Simulation summary

orthorhombic Zn3Te2Se (space group Imm2, No. 44)
functional: DFT (r2SCAN)
compression modulus: 54 GPa

tetragonal Sn2BeMgAs4 (space group I-4, No. 82)
functional: r²SCAN+rVV10
compression modulus: 62 GPa